At the r²SCAN+rVV10 level, P-6m2 WC(10-11) on Fddd TiSi2(111) shows a work of separation W_sep of 3.78 J m⁻², a smallest cross-interface atomic separation of 1.94 Å and a Φ(WC) − Φ(TiSi2) of -0.377 eV.
According to HSE06+SOC, the Si/Si0.59375Ge0.34375Sn0.0625 heterojunction on a (001) Si0.25Ge0.75 substrate has a conduction band offset of Si0.59375Ge0.34375Sn0.0625 with respect to Si of 0.436 eV, a valence band offset of Si with respect to Si0.59375Ge0.34375Sn0.0625 of -0.211 eV, a calculated Eg(Si) of 0.627 eV and a calculated Eg(Si0.59375Ge0.34375Sn0.0625) of 0.853 eV.
At the r²SCAN+rVV10 level, a film of Ag(111) (Fm-3m) on SrSiO3(10-1) (C2/c) shows a smallest cross-interface atomic separation of 2.20 Å and a dipole-induced potential shift at the interface of 0.523 eV.
According to r²SCAN+rVV10, a film of Ga2AsP(100) (P-4m2) [zincblende (110)] on BN(0001) (P63/mmc) has a work of separation W_sep of 0.267 J m⁻², a smallest cross-interface atomic separation of 3.40 Å and a dipole-induced potential shift at the interface of 0.195 eV.
At the r²SCAN+rVV10 with HSE06 band edges level, the AlF3(01-12) (R-3c)/ScTaO4(010) (P2/c) interface shows a valence band offset of AlF3 with respect to ScTaO4 of -2.92 eV and a conduction band offset of AlF3 with respect to ScTaO4 of 2.04 eV.
At the r²SCAN+rVV10 level, a film of Nb4O5(100) (P42/nmc) on Ag2O(110) (Pn-3m) (remark: this method failed a lab check: work of separation) shows a work of separation W_sep of 4.69 J m⁻².
According to r²SCAN+rVV10 with HSE06 band edges, the Li2S(110) (Fm-3m)/InSb(110) (F-43m) interface has a valence band offset of Li2S with respect to InSb of -1.94 eV and a conduction band offset of Li2S with respect to InSb of 2.29 eV.
According to r²SCAN+rVV10, a film of Cu3TaSe4(100) (P-43m) on BaSnO3(100) (Pm-3m) has a work of separation W_sep of 0.798 J m⁻², a smallest cross-interface atomic separation of 2.00 Å and a dipole-induced potential shift at the interface of 0.436 eV.
According to r²SCAN+rVV10 with HSE06 band edges, the TlSbTe2(0001) (R-3m)/GaAs(111)A (F-43m) interface, fit 2 has a valence band offset of TlSbTe2 with respect to GaAs of -0.117 eV and a conduction band offset of TlSbTe2 with respect to GaAs of -1.31 eV.
According to r²SCAN+rVV10 with HSE06 band edges, a Ti2C(111) (Fd-3m)/InSe(0001) (P-6m2) stack (remark: this method failed a lab check: a barrier's change between two metals on one substrate) has an electron injection barrier of 0.704 eV and a hole injection barrier of 0.397 eV.
According to DFT (r2SCAN), amorphous SiO2/HfO2 with a mixed-oxide dipole layer (75% Mg, 25% Hg) (remark: a learned potential made the glass) has a threshold voltage shift of -0.626 V, an additional thickness of 1.74 Å and an energy per cation with respect to the bulk crystalline oxide of 0.056 eV.
At the r²SCAN+rVV10 level, monolayer Bi2Se3 on ZrTe2 shows a rigid work of separation of 0.249 J m⁻², an out-of-plane spacing between the 2D layer and the electrode of 3.39 Å, a contact work function of 5.03 eV and an E_vac(with sheet) − E_vac(without sheet) of 0.0301 eV.